Calculations on an O atom (bonded to 1 Ga and 3 Zn at 1.88 to 2.08 Å) (the higher in coupling of 2 such) in amorphous GaZnO_x (Ga/Zn = 1/5) (defect-free, melt-quenched sample 5) with LAK on r2SCAN geometries (remark: such values missed their lab check; a learned potential made the glass) yield a ¹⁷O quadrupolar coupling constant C_Q of 2.19 MHz.
With LAK on r2SCAN geometries, we obtain for an O atom (bonded to 4 In at 2.13 to 2.29 Å) in amorphous In-Zn oxide (In:Zn = 2:1) (defect-free, quenched sample 4) (remark: such values missed their lab check; a learned potential made the glass) a ¹⁷O quadrupolar coupling constant C_Q of -1.32 MHz.